* Ca0.25Sr0.75SnO3 (Pnma), random alloy: r2SCAN meta-GGA E$_{mix}$ 8.0 meV per atom, ΔH$_{mix}$/[x(1 − x)] 0.213 eV per shared site, mass density 6.17 g cm⁻³, relative excess volume V^E/V$_{Vegard}$ 0.2 %
* VP$_{0.5}$Mo$_{0.5}$O$_5$ (#85), chemically disordered alloy: r2SCAN+U+rVV10 E$_{mix}$ 23.1 meV per atom, ΔH$_{mix}$/[x(1 − x)] 0.648 eV per shared site, mass density 3.89 g cm⁻³, relative excess volume V^E/V$_{Vegard}$ 0.5 %
* GdSc$_{0.5}$Ga$_{0.5}$O$_3$ (#62), chemically disordered alloy: r2SCAN meta-GGA E$_{mix}$ 7.9 meV per atom, ΔH$_{mix}$/[x(1 − x)] 0.157 eV per shared site, net magnetic spin moment μ$_{spin}$ 0.00 μB per atom, mass density 7.35 g cm⁻³, relative excess volume V^E/V$_{Vegard}$ 0.1 %
* CaRh$_{0.5}$V$_{1.5}$O$_4$ (#14), chemically disordered alloy: r2SCAN+U E$_{mix}$ 1.4 meV per atom, ΔH$_{mix}$/[x(1 − x)] 0.026 eV per shared site, mass density 5.16 g cm⁻³, relative excess volume V^E/V$_{Vegard}$ 0.1 %
* Sr$_{0.267}$Y$_{0.733}$Si (#63), chemically disordered alloy: r2SCAN meta-GGA E$_{mix}$ 63.6 meV per atom, ΔH$_{mix}$/[x(1 − x)] 0.650 eV per shared site, mass density 4.20 g cm⁻³, relative excess volume V^E/V$_{Vegard}$ -0.7 %
* Ga$_{0.508}$In$_{0.492}$P (#216), chemically disordered alloy: r2SCAN+rVV10 E$_{mix}$ 21.8 meV per atom, ΔH$_{mix}$/[x(1 − x)] 0.174 eV per shared site, mass density 4.51 g cm⁻³, relative excess volume V^E/V$_{Vegard}$ -0.2 %
* Ti$_{1.25}$Hf$_{3.75}$Si$_4$ (#92), chemically disordered alloy: r2SCAN meta-GGA E$_{mix}$ 16.0 meV per atom, ΔH$_{mix}$/[x(1 − x)] 0.154 eV per shared site, mass density 9.10 g cm⁻³, relative excess volume V^E/V$_{Vegard}$ 0.5 %
* InSb$_{0.889}$As$_{0.111}$ (#216), chemically disordered alloy: r2SCAN+rVV10 E$_{mix}$ 6.0 meV per atom, ΔH$_{mix}$/[x(1 − x)] 0.122 eV per shared site, mass density 5.67 g cm⁻³, relative excess volume V^E/V$_{Vegard}$ 0.0 %
* Zn$_{0.5}$Hf$_{0.5}$Rh (#221), chemically disordered alloy: r2SCAN meta-GGA E$_{mix}$ -167.9 meV per atom, ΔH$_{mix}$/[x(1 − x)] -1.343 eV per shared site, mass density 12.28 g cm⁻³, relative excess volume V^E/V$_{Vegard}$ 0.2 %